DFT results

Q: What does transition-state theory on rev-vdW-DF2//r2SCAN+rVV10 give for the reaction O-H* + Ru(EtCp)2 → O-Ru(EtCp)* + EtCpH (Ru(EtCp)2 = bis(ethylcyclopentadienyl)ruthenium) at a full inhibitor layer of (dimethylamino)trimethylsilane (bound by SiMe3(NMe2) + H* → SiC3H9* + C2H7N; 3.9 per nm²) on a-Ta₂O₅ with a surface OH coverage of 4.7 per nm² (1.27 nm² surface unit cell, gas-phase pressure of 10 Pa) (remark: not checked against measurements; crowded by its periodic images; from a constrained structure, not a true saddle; one patch of a glass that a learned potential made; the final products' energy is unknown; the slab has a lower form; with estimated vibrations)?
A: The base-10 logarithm of the per-site net rate in s⁻¹ at 150 °C, assuming no competing reactions is -76.1, the base-10 logarithm of the per-site net rate in s⁻¹ at 250 °C, assuming no competing reactions is -62.0 and the base-10 logarithm of the per-site net rate in s⁻¹ at 350 °C, assuming no competing reactions is -52.4.

Task: estimate the transition-state theory on optB88-vdW//r2SCAN+rVV10 result for the reaction Hf(NMe2)4 → C8H23HfN4* + H* (by C-H scission; Hf(NMe2)4 = tetrakis(dimethylamido)hafnium) at a full inhibitor layer of acetylacetone (enol) (bound by Hacac → C5H7O2* + ½ H2; 2.5 per nm²), less one molecule per cell, on bare Ru(0001) (1.57 nm² cell, gas at 10 Pa) (remark: not checked against measurements; assumes that the H is carried off; with estimated vibrations).
Answer: base-10 logarithm of the per-site net rate in s⁻¹ at 150 °C, assuming no competing reactions -0.1, base-10 logarithm of the per-site net rate in s⁻¹ at 250 °C, assuming no competing reactions -1.3 and base-10 logarithm of the per-site net rate in s⁻¹ at 350 °C, assuming no competing reactions -2.2

Task: estimate the transition-state theory on rev-vdW-DF2//r2SCAN+rVV10 result for the reaction MoCl5 → MoCl4* + Cl* at a full inhibitor layer of 1,2-ethanedithiol (bound by ethanedithiol → C2H4* + 2 S* + H2; 2.0 per nm²) on bare W(110) (1.48 nm² cell, gas at 10 Pa) (remark: not checked against measurements; from a constrained structure, not a true saddle; the inhibitors move aside, over an unknown barrier; with estimated vibrations).
Answer: base-10 logarithm of the per-site net rate in s⁻¹ at 250 °C, assuming no competing reactions 4.1, base-10 logarithm of the per-site net rate in s⁻¹ at 400 °C, assuming no competing reactions 3.7 and base-10 logarithm of the per-site net rate in s⁻¹ at 550 °C, assuming no competing reactions 0.8

Q: What does transition-state theory on ωB97M-V//r2SCAN+rVV10 give for the reaction O-H* + AlMe2(OiPr) → O-AlMe(OiPr)* + CH4 (AlMe2(OiPr) = isopropoxodimethylaluminium) at a full inhibitor layer of bis(dimethylamino)dimethylsilane (bound by SiMe2(NMe2)2 + H* → SiC4H12N* + C2H7N; 2.1 per nm²), less one molecule per cell, on a-SiO₂ with a surface OH coverage of 4.1 per nm² (1.45 nm² surface unit cell, gas-phase pressure of 10 Pa) (remark: not checked against measurements; one patch of a glass that a learned potential made; the reference layer relaxed to a lower form; the slab has a lower form; with estimated vibrations)?
A: The base-10 logarithm of the per-site net rate in s⁻¹ at 150 °C, assuming no competing reactions is -3.4, the base-10 logarithm of the per-site net rate in s⁻¹ at 250 °C, assuming no competing reactions is -1.1 and the base-10 logarithm of the per-site net rate in s⁻¹ at 350 °C, assuming no competing reactions is -1.4.

Task: estimate the transition-state theory on ωB97M-V//r2SCAN+rVV10 result for the reaction C3H7Cl2Si* + H2O → C3H8Cl2OSi + H* at a full inhibitor layer of trichloro(propyl)silane (bound by Si(nPr)Cl3 + H* → SiC3H7Cl2* + HCl; 2.6 per nm²) on a-Si₃N₄ slab terminated by NH₂ (4.3 nm⁻²) and NH (4.3 nm⁻²) (1.16 nm² surface unit cell, gas-phase pressure of 10 Pa) (remark: r2SCAN+rVV10 missed its lab check on layers' densities and losses; a higher saddle may lie on the way; its edge-sharing tetrahedra may be unusually reactive; one patch of a glass that a learned potential made; the loss may only thin the layer; the slab has a lower form).
Answer: base-10 logarithm of the per-site net rate in s⁻¹ at 150 °C, assuming no competing reactions -10.1, base-10 logarithm of the per-site net rate in s⁻¹ at 250 °C, assuming no competing reactions -8.0, base-10 logarithm of the per-site net rate in s⁻¹ at 350 °C, assuming no competing reactions -6.6 and base-10 logarithm of the per-site net rate in s⁻¹ at 450 °C, assuming no competing reactions -5.6

Task: estimate the transition-state theory on optB88-vdW//r2SCAN+rVV10 result for the reaction PH3 → PH2* + H* on amorphous HfO2 with 6.7 OH per nm² (1.19 nm² cell, gas at 10 Pa) (remark: r2SCAN+rVV10 missed its lab check on sticking probabilities; a lower path may exist; one patch of a glass that a learned potential made; other bonds change too; the product can fall back, so it assumes a further step that takes 1 s; with estimated vibrations).
Answer: base-10 logarithm of the per-site net rate in s⁻¹ at 150 °C, assuming no competing reactions -27.1, base-10 logarithm of the per-site net rate in s⁻¹ at 250 °C, assuming no competing reactions -24.2, base-10 logarithm of the per-site net rate in s⁻¹ at 350 °C, assuming no competing reactions -22.2 and base-10 logarithm of the per-site net rate in s⁻¹ at 450 °C, assuming no competing reactions -20.8

Q: What does transition-state theory on r2SCAN+rVV10 give for the reaction Mo(cht)(CO)3 → Mo(cht)(CO)2* + CO (Mo(cht)(CO)3 = tricarbonyl(cycloheptatriene)molybdenum) at a full inhibitor layer of bis(dimethylamino)dimethylsilane (bound by SiMe2(NMe2)2 + H* → SiC4H12N* + C2H7N; 1.8 per nm²) on a-Al₂O₃ with a surface OH coverage of 7.2 per nm² (1.11 nm² surface unit cell, gas-phase pressure of 10 Pa) (remark: not checked against measurements; from a constrained structure, not a true saddle; one patch of a glass that a learned potential made; the constraint may raise the top; the slab has a lower form; with estimated vibrations)?
A: The base-10 logarithm of the per-site net rate in s⁻¹ at 150 °C, assuming no competing reactions is -23.1, the base-10 logarithm of the per-site net rate in s⁻¹ at 250 °C, assuming no competing reactions is -19.1 and the base-10 logarithm of the per-site net rate in s⁻¹ at 350 °C, assuming no competing reactions is -16.4.

Q: What does transition-state theory on r2SCAN+rVV10 give for the reaction [CH3O3S]* + MoCl5 → Cl* + [CH3O3S]MoCl4* at a full inhibitor layer of methanesulfonic acid (bound by MeSO3H → CH3SO3* + ½ H2; 5.9 per nm²) on clean Mo(110) surface (1.54 nm² surface unit cell, gas-phase pressure of 10 Pa) (remark: not checked against measurements; each molecule is taken to wait as the bound ion; from a constrained structure, not a true saddle; includes a rearrangement of the surface; the adsorbed precursor is ionized, so this holds only at about one per cell; the product can fall back, so it assumes a further step that takes 1 s; the top may be a constrained point on the way into the layer; with estimated vibrations)?
A: The base-10 logarithm of the per-site net rate in s⁻¹ at 250 °C, assuming no competing reactions is -9.5, the base-10 logarithm of the per-site net rate in s⁻¹ at 400 °C, assuming no competing reactions is -10.1 and the base-10 logarithm of the per-site net rate in s⁻¹ at 550 °C, assuming no competing reactions is -10.8.

Q: What does transition-state theory on r2SCAN+rVV10 give for the reaction [C5H7O2]* + Mo(PhEt)2 → [C5H7O2]Mo(PhEt)* + PhEt (Mo(PhEt)2 = bis(ethylbenzene)molybdenum) at a full inhibitor layer of acetylacetone (enol) (bound by Hacac → C5H7O2* + ½ H2; 3.4 per nm²), less one molecule per cell, on clean TiN(100) (1.78 nm² surface unit cell, gas-phase pressure of 10 Pa) (remark: not checked against measurements; from a constrained structure, not a true saddle; its electronic state is in doubt; with estimated vibrations)?
A: The base-10 logarithm of the per-site net rate in s⁻¹ at 150 °C, assuming no competing reactions is -29.5, the base-10 logarithm of the per-site net rate in s⁻¹ at 250 °C, assuming no competing reactions is -24.2 and the base-10 logarithm of the per-site net rate in s⁻¹ at 350 °C, assuming no competing reactions is -20.6.